Calculated properties

DFT-PBE predicts that AlGaInLuO₆ (Cm) (uniaxial [010] strain of +1.2%) has a conduction-band effective mass of 0.29 mₑ. DFT (LDA) gives MoO₁₂W₃ (P4/mmm) (remark: without LO-TO splitting) a highest optical phonon frequency at Γ of 1042 1/cm. DFT-r2SCAN predicts that GeMg₂O₆Si (Cc) (uniaxial [010] strain of +2.4%) has a conduction-band effective mass of 0.46 mₑ. DFT-PBEsol gives Al₈BaCa (Cmmm) an atomic volume of 21.9 A^3/atom. DFT-PBEsol gives CrTaO4 (I41md) (+1% biaxial strain in the (001) plane) a largest atomic spin magnetic moment of 2.742 μ_B, a strain energy of 2.370 meV atom⁻¹ and an average of the two in-plane principal stresses (tension taken as positive) of 3.825 GPa. HSE06@PBE gives AlGa₃In₂N₆ (Cm) a calculated direct band gap of 2.044 eV. PBE+D3(BJ) predicts that O₂Sn (P-3m1) (remark: doubtful) has a calculated direct band gap of 2.003 eV. In the lab, O2Sn (rutile, P42/mnm) shows a band gap of 3.7 eV. MACE-MPA-0 (machine-learned potential) gives As₄Ga₅Sb (R3m) (under biaxial strain of -2% in the (10-10) plane) a strain energy of 7.019 meV atom⁻¹ and an average of the two in-plane principal stresses (tension taken as positive) of -2.331 GPa.